TaN in P6̄2m, #189, Li substituting for Ta (LiTa), lowest-energy inequivalent site, rich limits bounded by the elemental phases or spontaneous vacancy formation, competing compounds not considered by PBEsol on r2SCAN geometries (remark: not checked against measurements; may not be converged with the cell's size) => solution energy of Li under Ta-rich conditions, relative to bulk Li 0.80 eV, solution energy of Li under N-rich conditions, relative to bulk Li -1.89 eV
isolated Ir atom dissolved in a-SiOₓ of composition x = 1.75, net charge 0, mean of per-cell minimum-energy sites by PBEsol on r2SCAN geometries (remark: not checked against measurements; the glass is a bond-switching model) => incorporation energy with respect to bulk Ir 3.33 eV, solution energy relative to an isolated Ir atom -5.04 eV
TiAl₃ in I4/mmm, #139, Rh substituting for Al (RhAl), lowest-energy inequivalent site by r²SCAN (remark: not checked against measurements) => solution energy of Rh relative to bulk Rh and bulk Al -0.24 eV
NiSi₂ in Fm3̄m, #225, N in an interstitial position (Nᵢ), most stable position, N coordination: 2 Si + 1 Ni, N source: N₂(g) by RPBE on rescaled r2SCAN geometries (remark: not checked against measurements) => energy of solution ΔE_sol (ZPE not included) 1.81 eV, solution energy including r2SCAN zero-point energy 1.85 eV
NbB₂ in P6/mmm, #191, La substituting for Nb (LaNb) by r²SCAN (remark: not checked against measurements; the ideal crystal is unstable in this method) => solution energy of La relative to bulk La and bulk Nb 3.97 eV
Ta in P4₂/mnm, #136, Ir substitutional (IrTa), lowest-energy inequivalent site by optB86b-vdW on r2SCAN geometries (remark: not checked against measurements) => heat of solution of Ir from bulk iridium -1.92 eV
WC in P6̄m2, #187, Cl bound to the W vacancy, Cl at W vacancy, 5 W and 5 C neighbours, host C displaced off lattice sites, vacancy formation included, Cl₂ gas and elemental W references by r²SCAN (remark: not checked against measurements) => energy of solution ΔE_sol (ZPE not included) 8.38 eV, ZPE-corrected solution energy 8.43 eV
Nb₄N₃ in I4/mmm, #139, Os substituting for Nb (OsNb), lowest-energy inequivalent site, rich limits bounded by the elemental phases or spontaneous vacancy formation, competing compounds not considered by r²SCAN (remark: not checked against measurements) => solution energy of Os under Nb-rich conditions, relative to bulk Os 2.97 eV, solution energy of Os under N-rich conditions, relative to bulk Os 1.34 eV
TiSi₂ in Fddd, #70, Cr in an interstitial position (Crᵢ) by optB86b-vdW on r2SCAN geometries (remark: not checked against measurements) => heat of solution of Cr from bulk chromium 2.66 eV
an extra Co atom in amorphous GeSe, charge 0, mean over cells' lowest sites by r²SCAN (remark: not checked against measurements; a learned potential made the glass; an electronic state is unsure) => incorporation energy with respect to bulk Co -0.18 eV, solution energy relative to an isolated Co atom -4.80 eV
TiC in Fm3̄m, #225, Sn substituting for C (SnC) by r²SCAN (remark: not checked against measurements) => Sn impurity formation energy, referenced to bulk Sn and diamond 6.87 eV
amorphous Ta3N5, one N2 molecule, at one cell's lowest site, centred 2.44 Å from the nearest atom of the undisturbed glass, closest contact N to Ta 2.23 Å by r2SCAN on r2SCAN+rVV10 geometries (remark: not checked against measurements; a learned potential made the glass; bonds of the glass change; for the intact gas, which may also react with the glass) => ΔE_sol (free gas → dissolved state, negative if exothermic) 2.08 eV